We ran PBE0-D3(BJ) on r²SCAN+rVV10 geometries on one Xe atom in non-crystalline GeS₂ (energetically preferred site in one glass model, centered 3.81 Å from the nearest atom of the unperturbed network, closest approach Xe–S at 3.88 Å) (remark: not checked against measurements; a learned potential made the glass) and found that its solution energy (from the free gas, negative if bound) is -0.45 eV.
We ran HSE06 on a threefold-coordinated C atom with one dangling bond and three Si neighbours, near the interface between SiO₂ and the polar (0001) and (000-1) faces of 4H-SiC (model no. 3) (0.9 Å deep in 4H-SiC, interface 2, C-face (000-1) 4H-SiC/SiO₂) (remark: one site in one model; one charge is only metastable; this method failed its lab check) and found that its transition level above valence band of 4H-SiC (+1/0) is -0.15 eV.
We ran rev-vdW-DF2 on the reaction Ir(C2H4)2(acac)* + O* → Ir(CH3C(O)CHC(CH2)O)(C2H4)2* + OH* on Ir(100) (acac: acetylacetonate) and found that its C-H distance in the transition state (breaking bond) is 1.54 Å, its H-O distance in the transition state (forming bond) is 1.10 Å, its magnitude of the transition state's imaginary frequency (rigid slab) is 309 cm-1, its net Bader charge on the adsorbate in the transition state is -0.95 e and its zero-point correction to the forward barrier is -0.10 eV.
When the reaction In(CH3)2* → InCH3* + CH3* (decomposition of an adsorbed fragment; the group's CH3 moves to a surface Al atom that is three or more bonds from its site, and its In atom bonds to a surface N atom that is two bonds from its site) at two bonded surface atoms (Al-H and N-In(CH3)2) on otherwise clean AlN(10-10) (1.23 nm² cell) is calculated with rev-vdW-DF2//r²SCAN+rVV10 (remark: not checked against measurements), the reaction energy is -0.28 eV and the reaction energy (to the product, at the best site found) is -0.41 eV.
We ran ωB97X-D3(BJ) on gaseous Nb(SiCl3)I4 and found that its dipole moment is 1.98 D.
When a Mg-on-Al substitution adjacent to a Mg-on-Al substitution (MgAl–MgAl) in α-aluminium oxide (No. 167) (charge +1, spin 3/2, about C1 symmetry, nucleus: O with 4 Al at 1.87 to 2.04 Å, 2.49 Å from the atom with the most spin) is calculated with HSE06 (remark: the ground state is unsure), the net p spin on the atom (in its PAW sphere) is 0.144 electrons.
We ran rev-vdW-DF2 on a bilayer of GaSe-type In2SeTe (Se-In-In-Te from the bottom) in AbbA AccA stacking (anion positions in capital letters, lowest atomic plane first) (remark: not checked against measurements; sensitive to the choice of valence shells) and found that its energy relative to AbbA BaaB stacking is 92.30 meV per unit cell and its interlayer spacing between the facing atomic planes is 3.943 Å.
We ran HSE06 on a Sb-on-Ga substitution (SbGa) in CuAu-type InGaAs₂ (ordered alloy, ground-state structure in each charge state) (remark: not checked against measurements) and found that its relaxation volume (charge +2, Fermi level at the valence band top) is 18.2 Å³, its relaxation volume (charge +2, Fermi level at the conduction band bottom) is 51.5 Å³, its slope of the formation energy with tensile biaxial strain in the (001) plane (charge +2, Fermi level at the valence band top) is -141 meV/% and its slope of the formation energy with tensile strain under uniaxial stress along [100] of the tetragonal cell (charge +2, Fermi level at the valence band top) is -69 meV/%.
When interstitial Sn (Snᵢ) diffusion in molybdenum phosphide (MoP) (No. 187) is calculated with PBEsol on r²SCAN geometries (remark: not checked against measurements), the migration barrier (within the (001) plane) is 3.24 eV, the migration barrier (in all three dimensions) is 3.36 eV, the solution energy at the highest saddle (against bulk Sn) is 10.73 eV, the energy of the true interstitial above the lowest form, where it takes a host atom's site is 3.08 eV and the migration barrier as a true interstitial, never resting on a host atom's site is 0.28 eV.
We ran r²SCAN on HSE06 geometries on a Ti-on-Hf substitution adjacent to N in an interstitial position (Ti_{Hf}–Nᵢ) in m-hafnium dioxide (charge +2, spin 1/2, about C1 symmetry, nucleus: O with 4 Hf at 2.08 to 2.26 Å, 2.46 Å from the atom with the most spin) and found that its quadrupole coupling eQVzz/h of ¹⁷O is -1.12 MHz and its net spin on the atom (in its Voronoi cell) is 0.016 electrons.
We ran RPBE//rev-vdW-DF2 on the elementary step *CH₂CO → *CH₂C + *O on the Ni/Si-terminated (010) facet of NiSi in the cell setting with b < a < c and found that its activation barrier from the adsorbed reactant is 1.47 eV and its energy of the transition state relative to the gas-phase reactant is -0.17 eV.
When the reaction of [SiF₃(BH₃)]⁻ with H₂O in water to give [BH₄]⁻ and SiF₃(OH) (undissociated solutes at 1 mol L⁻¹ in pure water, no explicit solvent molecules) is calculated with PBE0-D3(BJ)/SMD//B3LYP-D4 (remark: checked against only a few measurements), the Gibbs energy of reaction at 25 °C is -39.8 kJ/mol.
When a K substitutional on Zn in wurtzite zinc oxide (charge state -1, free-carrier scattering neglected, directionally averaged) is calculated with r²SCAN + T-matrix and Boltzmann transport (remark: this method missed its lab check on dopants that give free carriers; the defect's scattering is probably a little low), the lattice thermal conductivity at 300 K (1e17 defects/cm³) is 48.0 W/(m K), the lattice thermal conductivity at 300 K (1e18 defects/cm³) is 47.6 W/(m K), the lattice thermal conductivity at 300 K (1e19 defects/cm³) is 44.0 W/(m K), the lattice thermal conductivity at 300 K (1e20 defects/cm³) is 30.3 W/(m K) and the lattice thermal conductivity at 300 K (1e21 defects/cm³) is 12.6 W/(m K).
We ran r2SCAN on interstitial oxygen near the Al₂O₃/Si(001) heterointerface (0.5 Å into the amorphous Al2O3 from interface 2, the lower (001) face of Si against Al2O3, bonded to 2 Si at charge 0, bonded to 3 Al at charge -2) (remark: one site in one model; includes a wider rearrangement of the stack; the defect moves or rebonds away from this site; not converged with the cell's size; its depth differs with its charge; the same calculation in HSE06 missed its lab check) and found that its transition level above valence band of Si (0/-2) is 0.31 eV.
When the etch step (*N)2(*NH)SiF + HF(g) + H2O(g) → (*N)2SiF2 + *NH2 + H2O(g) (HF breaking the Si-N back bond (to *NH), with H2O as the proton's relay) on amorphous Si3N4 with 4.3 NH2 and 4.3 NH per nm² (at the Si that starts bonded to F at 1.61, N at 1.70, N at 1.78 and N at 1.82 Å, whose 1.70 Å bond breaks, 1.16 nm² cell) is calculated with r²SCAN+rVV10 (remark: one patch of a glass that a learned potential made; one site of one small amorphous model; the surface is metastable, as it has a lower form), the zero-point correction to the co-adsorption energy of both molecules before reaction is 0.18 eV.
When a Ga atom (bonded to 4 O; 3.93 Å from the defect) at an O vacancy holding one H (charge +1; as H on metal; the missing O was bonded to 1 In and 2 Ga; nearest metals Ga at 1.6 Å, In at 2.2 Å, Ga at 2.8 Å, In at 3.4 Å and Ga at 3.6 Å) in a-In-Ga-O (cation ratio In:Ga = 1:1) is calculated with r2SCAN (remark: such values missed their lab check; a learned potential made the glass; includes a lasting rearrangement of the glass), the quadrupole coupling C_Q of ⁷¹Ga is 25.2 MHz and the field-gradient asymmetry η is 0.85.
We ran r²SCAN+rVV10 on MoCl₅ adsorbed on hydroxylated hexagonal La₂O₃(0001) with 10.0 OH per nm² (0.83 intact molecules per nm²) (remark: one of several forms of this termination; the surface is metastable, as it has a lower form; a bond of the surface opens) and found that its deformation energy of the surface is 2.82 eV, its deformation energy of the adsorbate is 1.79 eV, its interaction energy of the deformed adsorbate and surface is -9.13 eV, its nonlocal dispersion term of the adsorption energy is -0.56 eV, its zero-point energy change on adsorption is 0.02 eV and its highest harmonic wavenumber of the adsorbate is 834 cm-1.
We ran ωB97X-D3(BJ) on the post-reaction complex for the gas-phase ligand metathesis MoF₅ + AlI₃ → MoF₄I + AlFI₂ (doublet spin state) and found that its net spin population on the first reactant's atoms is 0.89.
We ran rev-vdW-DF2//r²SCAN+rVV10 on SiMe3Cl adsorbed on bare Si(111), with adatoms and rest atoms (2×2) (coverage 0.65 per nm², intact) (remark: the same calculation in r2SCAN+rVV10 missed its lab check; at best metastable, as a reacted form is lower in r2SCAN+rVV10) and found that its adsorption energy (negative if bound) is -0.47 eV.
When the bimolecular gas-phase exchange ReF₆ + BCl₃ → ReClF₅ + BCl₂F is calculated with PW6B95-D3(BJ)//ωB97X-D3(BJ) (remark: not checked against measurements; strong spin-orbit coupling is left out), the reaction enthalpy at 298 K is -57.4 kJ/mol.
We ran rev-vdW-DF2 on interstitial F beneath the mixed Si/Ti-terminated (131) surface of C54 TiSi₂ (axes a < b < c, the most weakly bound atom of an adsorbed layer of 9.5 F atoms/nm² (7 per cell), with the others left on the surface, most stable site 2.15 to 4.3 Å deep) (remark: metastable, as a structure with a displaced host atom lies lower) and found that its largest displacement of a host atom (in the cell, from all its F atoms together) is 0.54 Å and its strain energy of the host lattice (in the cell, from all its F atoms together) is 2.68 eV.
We ran HSE06 on an Os-on-Ti substitution (OsTi) in tetragonal strontium titanium oxide (charge +1, spin 3/2, about C1 symmetry, nucleus: O with 1 Os at 1.95 Å, 1 Ti at 2.00 Å and 2 Sr at 2.69 to 2.78 Å, 1.95 Å from the atom with the most spin) (remark: some of the distortion may be the host's own) and found that its net p spin on the atom (in its PAW sphere) is 0.087 electrons.
When an In atom (bonded to 5 O at 2.10 to 2.21 Å) in amorphous In₂O₃ (a-In₂O₃) (sample 7, generated by quenching, no defect introduced) is calculated with r2SCAN (remark: such values missed their lab check, which had only other elements; a learned potential made the glass), the quadrupole coupling C_Q of ¹¹⁵In is -151 MHz and the field-gradient asymmetry η is 0.20.
We ran a collision-limit estimate on CCSD(T)//PBE0-D3(BJ) on the gas-phase reaction LaCp2Et → LaCp2 + Et (remark: not checked against measurements; a large T1 diagnostic) and found that its log10 of an upper bound on the high-pressure rate constant in s⁻¹ (200 °C) is -9.8, its log10 of an upper bound on the high-pressure rate constant in s⁻¹ (300 °C) is -4.7 and its log10 of an upper bound on the high-pressure rate constant in s⁻¹ (400 °C) is -1.2.
When a B-on-Si substitution adjacent to a P-on-Si substitution (BSi–PSi) in 4H-silicon carbide (4H polytype, charge 0, Cs symmetry, local vibrational mode: the 2nd highest of 3 found about its light atoms, in a phonon gap) is calculated with RPBE at r²SCAN's lattice (remark: its lab check passed, but had no case like this; the defect has a further local mode, which wasn't calculated), the harmonic wavenumber is 715 cm-1.
We ran r2SCAN on an additional F atom in a-WN (in one cell, at the most stable site, with nearby atoms W 2.22, W 2.25, W 2.26, N 2.48 Å away, without zero-point energy) (remark: not checked against measurements; a cell of the glass isn't fully settled; a most stable site has a host atom moved to another place, and a lower one may have been missed; a learned potential made the glass) and found that its solution energy at the most stable site (per atom, from F2 gas) is -3.05 eV.
When an O atom (bonded to 4 Zn; 2.71 Å from the defect) at an O vacancy holding one H (charge -1; as H on metal; the missing O was bonded to 2 Ga and 2 Zn; nearest metals Zn at 1.3 Å, Ga at 1.9 Å, Ga at 2.4 Å, Zn at 2.5 Å and Zn at 2.9 Å) in amorphous In-Ga-Zn oxide (In:Ga:Zn = 1:1:4) is calculated with r2SCAN (remark: not checked against measurements; a learned potential made the glass; metals trap two of the electrons, and in HSE06 such forms are almost never as stable as charge +1; without the cell's charged background, about 0.2 eV higher per unit of positive charge; with the core hole its sign may differ), the initial-state O 1s binding-energy shift (relative to its element's mean in the defect-free film) is 0.06 eV and the initial-state O 1s binding-energy shift (relative to the same atom without the defect) is 0.06 eV.
When an O atom (bonded to 2 In and 2 Zn; 3.84 Å from the defect) at an O vacancy (charge 0; the missing O was bonded to 1 In, 1 Ga and 2 Zn; nearest metals Zn at 1.8 Å, In at 1.9 Å, Zn at 1.9 Å, Ga at 2.5 Å and Zn at 3.4 Å) in amorphous In-Ga-Zn oxide (In:Ga:Zn = 1:1:2) is calculated with LAK on r²SCAN geometries (remark: such values missed their lab check; a learned potential made the glass), the quadrupole coupling C_Q of ¹⁷O is -1.20 MHz.
We ran r2SCAN on an unsupported (111) film with a thickness of 1.82 nm, made of Al1 Os1 (No. 221) (21 atomic layers thick, Al-terminated top and bottom, current in the [10-1] direction at 300 K) (remark: not checked against measurements) and found that its ballistic conductance per width is 19.0 G₀/nm, its ballistic conductance per cross-sectional area is 0.808 ×10¹⁵ S/m², its ratio to the bulk's ballistic conductance per area is 0.595 and its ratio to the bulk's conductivity (at the same constant relaxation time) is 0.318.
When Mo on the Sc site at the Σ11 (113)[1-10] symmetric tilt grain boundary in L1_2 Al₃Sc (Γ = 1/1.11 atoms/nm²) is calculated with r2SCAN (remark: not checked against measurements), the Rice-Wang change in the work of separation per solute atom (negative if embrittling) (solute at its most stable site on either fracture surface) is 0.21 eV, the change in the work of separation per area (solute at its most stable site on either fracture surface) is 0.03 J/m² and the free-surface segregation energy from a substitutional site in bulk Al3Sc (negative if bound) (solute at its most stable site on either fracture surface) is -0.61 eV.
When the reaction O-H* + InMe3 → O-InMe2* + CH4 (first ligand exchange) on low-cristobalite SiO₂(101) carrying 2.4 TMS-capped sites (OSiMe3) and 2.4 OH per nm² (1.63 nm² supercell) is calculated with transition-state theory on r²SCAN+rVV10 (remark: this method missed its lab check on barriers), the log10 of the rate of crossing the barrier in s⁻¹ (from the gas at 1 Torr, per free site, 100 °C) is -0.5, the log10 of the rate of crossing the barrier in s⁻¹ (from the gas at 1 Torr, per free site, 200 °C) is -0.6, the log10 of the rate of crossing the barrier in s⁻¹ (from the gas at 1 Torr, per free site, 300 °C) is -0.6, the log10 of the rate of crossing the barrier in s⁻¹ (from the gas at 1 Torr, per free site, 400 °C) is -0.6, the log10 of the rate constant of crossing the barrier in s⁻¹ (from the adsorbed state, 100 °C) is 4.2 and the log10 of the rate constant of crossing the barrier in s⁻¹ (from the adsorbed state, 200 °C) is 6.0.
When an In atom (with a share of the trapped electrons; neighbours O at 2.09, 2.11, 2.16 and 2.19 Å; nearest metal Zn at 2.98 Å; 2.12 Å from the defect) at an O vacancy (charge 0; the missing O was bonded to 3 In and 1 Zn; nearest metals In at 2.1 Å, Zn at 2.1 Å, In at 2.1 Å, In at 2.4 Å and In at 3.8 Å) in amorphous In-Zn oxide (In:Zn = 5:1) is calculated with HSE06 on r²SCAN geometries (remark: such values missed their lab check, which had only other elements; a learned potential made the glass; it may ionize in a larger cell), the quadrupole coupling C_Q of ¹¹⁵In is 158 MHz and the field-gradient asymmetry η is 0.73.